First-principles data

According to r2SCAN + T-matrix and Boltzmann transport, the Re_C defect in 3C-SiC (F4̄3m, No. 216) (Q = +1 e, N_unpaired = 2, off-site relaxation of Re, free-carrier scattering omitted, N_defect = 1 x 10^20 cm^-3, at 300 K within the RTA) (remark: this method missed its lab check on dopants that give free carriers; the defect's scattering is probably a little low; leaves out scattering by the defect's spin or reorientation) has a phonon frequency (below which 50% of the heat is carried) of 2.1 THz and a phonon mean free path (below which 50% of the heat is carried) of 570 nm.
According to HSE06 (partly with r2SCAN force constants) + T-matrix and Boltzmann transport, interstitial Fe in wurtzite ZnO (P63mc) (charge +2, 4 unpaired electrons, no free-carrier scattering, 1e20 defects/cm³, 300 K, relaxation-time approximation) (remark: the same calculation in r2SCAN missed its lab check on dopants that give free carriers; the defect's scattering is probably a little low; leaves out scattering by the defect's spin or reorientation) has a phonon frequency (below which 50% of the heat is carried) of 1.9 THz and a phonon mean free path (below which 50% of the heat is carried) of 120 nm.
At the PBEsol (partly with r2SCAN force constants) + T-matrix and Boltzmann transport level, interstitial F in monoclinic HfO2 (P21/c) (charge -1, no free-carrier scattering, 1e20 defects/cm³, 300 K, relaxation-time approximation) (remark: the same calculation in r2SCAN missed its lab check on dopants that give free carriers; the defect's scattering is probably a little low; the host's anharmonic force constants fit less well than usual) shows a phonon frequency (below which 50% of the heat is carried) of 2.2 THz and a phonon mean free path (below which 50% of the heat is carried) of 35 nm.